Calculated properties

At the EAM (force field) level, NiAgAl2 (space group R3m) (remark: doubtful: it relaxed to a cell whose proportions differ from the given one's by over 8%) shows a lowest ω_opt(Γ) (< 0 if imaginary) of 73.45 cm^-1.

At the vdW-DF2 level, Ag1 Au3 In1 (space group P3m1) (remark: doubtful) shows a DOS within ~0.4 eV of EF of 0.292 states/eV per atom.

At the PBEsol level, the Mo5 Nb1 (010) surface (space group Cmmm) (6.7 Å thick film) shows an E_vac − EF of 4.81 eV.

At the PBEsol level, ordered AlSb0.75As0.25 (space group P-43m) shows an average electron effective mass of 0.17 mₑ.

According to revPBE, As(C) (site 3 of 10) in C2 Si1 Ti1 (space group Cm) (site fraction 1/20) has a total spin magnetic moment of the cell of 0.976 μB and a maximum local spin moment of 0.160 μB.

At the r2SCAN level, the NiAs-type chromium monotelluride (11-20) surface (6.1 Å thick film) (remark: doubtful: it includes the strain energy of another functional's geometry) shows a surface energy σ of 0.52 J m⁻².

At the HSE06 level, the (110) surface of AlN (space group F-43m) (4.7 Å film) shows an EA of 3.23 eV. In experiments on AlN (P63mc), the electron affinity is 1.9 eV.

According to HSE06@PBE, the ordered Cd0.5Zn0.5Te (11-20) surface (space group P3m1) (9.0 Å thick film) has an EA of 3.47 eV.

At the LAK level, a (010) slab of Ta2O5 (tantalum pentoxide) (space group Cmmm) (19.7 Å thick film) (remark: doubtful: it includes the strain energy of another functional's geometry) shows a surface energy σ of 0.80 J m⁻².

According to PBEsol, TaW2Ge2Si4 (space group Cm) has a volume of 14.2 Å³/atom.

According to PET-MAD-S 1.6 (machine-learned potential), a neutral Ti-on-In antisite in Ti3InN4 (space group Pm-3m) (32-atom cell, from the pure elements) has an E_f of -6.09 eV.

According to r2SCAN, a neutral Zr vacancy (site 1 of 2) in Zr3SiO8 (space group Cmmm) (24-atom cell) has an average outward displacement of the defect's nearest neighbors of 0.135 Å and a largest atomic shift in the host crystal of 0.237 Å.

According to r2SCAN+rVV10, a two-dimensional (2D) nanosheet of Ge2 Sb2 Se5 (space group P-3m1) (layer number N = 1) has a calculated band gap of 0.73 eV.

According to PBE+D3(BJ), Ge2 N4 Si1 (space group Imma) (remark: doubtful: it includes the strain energy of another functional's geometry) has a mixing enthalpy with respect to Fd-3m Si3N4 and Fd-3m Ge3N4 of -8.030 meV atom⁻¹.

According to rSCAN, Fe3 Ge2 Mo2 W1 (space group Pmm2) (remark: doubtful: it includes the strain energy of another functional's geometry) has a mixing enthalpy with respect to Pmmm Mo3Fe3Ge2 and Pmmm W3Fe3Ge2 of 8.278 meV atom⁻¹.

At the AM05 level, Cd2SnSiO6 (space group R3) shows an enthalpy of formation of -1.60 eV per atom.